According to r2SCAN+rVV10, Pt2HfAl (P63/mmc) has a net magnetization of 0.0 μ_B/atom. According to r2SCAN, monoclinic CaCdLi4O4 (P2/m) has a net magnetization of 0.0 μ_B/atom. At the r2SCAN+rVV10 level, ZnInGaS4 (I-4) shows a net magnetization of 0.0 μ_B/atom. According to r2SCAN+rVV10, Cs2SnBr2Cl4 (I4/mmm) has a net magnetization of 0.0 μ_B/atom. At the r2SCAN+rVV10 level, monoclinic scandium thiophosphate (C2/m) shows a net magnetization of 0.0 μ_B/atom. At the r2SCAN+rVV10 level, tetragonal BaCa2Te3 (I4/mmm) shows a net magnetization of 0.0 μ_B/atom. At the r2SCAN level, monoclinic Cs2Cu9Se6 (P2/m) shows a net magnetization of 0.0 μ_B/atom. At the r2SCAN level, tetragonal Ge3Nb5 shows a net magnetization of 0.0 μ_B/atom. At the r2SCAN+rVV10 level, trigonal Bi2S5Sr2 (P-3m1) shows a net magnetization of 0.0 μ_B/atom. According to r2SCAN+rVV10, monoclinic zinc hexathiohypodiphosphate (C2/m) has a net magnetization of 0.0 μ_B/atom. At the r2SCAN level, monoclinic AsMoSb (C2/m) shows a net magnetization of 0.0 μ_B/atom. At the r2SCAN+rVV10 level, inverse perovskite La3NSn shows a net magnetization of 0.0 μ_B/atom. At the PBE level, L12 Co3V shows a net magnetization of 0.0 μ_B/atom. According to r2SCAN+rVV10, Na2SnSe2 (Pnma) has a net magnetization of 0.0 μ_B/atom. According to r2SCAN+rVV10, rhombohedral Ag2Cd3Cl8 (R-3m) has a net magnetization of 0.0 μ_B/atom. At the r2SCAN+rVV10 level, tetragonal F2HTl (I4/mcm) shows a net magnetization of 0.0 μ_B/atom.